According to r²SCAN, rhombohedral NdAlO3 has a Nd 5d orbital occupancy per atom of 1.2, a mean energy of the filled neodymium 5d states measured from the valence band edge of -2.60 eV, an Al 3p orbital occupancy per atom of 0.6, a mean energy of the filled aluminum 3p states measured from the valence band edge of -3.90 eV, an O 2p orbital occupancy per atom of 5.0 and a mean energy of the filled oxygen 2p states measured from the valence band edge of -2.18 eV.
According to r2SCAN+rVV10, C13H10AgF3N4O3S (P-1) has a N 2p orbital occupancy per atom of 3.4, a mean energy of the filled nitrogen 2p states measured from the valence band edge of -4.68 eV, a H 1s orbital occupancy per atom of 0.7, a mean energy of the filled hydrogen 1s states measured from the valence band edge of -6.49 eV, a S 3p orbital occupancy per atom of 1.4 and a mean energy of the filled sulfur 3p states measured from the valence band edge of -6.93 eV.